calcium and hafnium co-doped zinc blende Al0.75Sc0.25N, 4.17 at.% Ca and 4.17 at.% Hf on the cation sublattice, zero stress, one Al32Sc12Hf2Ca2N48 special quasirandom structure (SQS) | DFT-LDA (remark: not checked against measurements) | energy relative to the wurtzite phase 122.5 meV per formula unit
AlN(10-10) surface with one terminal Al-F bond per top-layer Al and one terminal N-H bond per top-layer N, etch step *Al + *NH2 + HBr(g) → *Al-Br + NH3(g) (HBr turning NH2 into NH3; once the site has reacted with 1 HBr), supercell cross-section 0.93 nm² | HSE06-D3(BJ)//r2SCAN+rVV10 (remark: not checked against measurements; includes the relief of any strain from the step before; the reference surface relaxed to a lower form) | reaction energy (from the separated reactants to the separated products) 0.45 eV | reaction energy (from the separated reactants to the adsorbed products, before desorption) 2.49 eV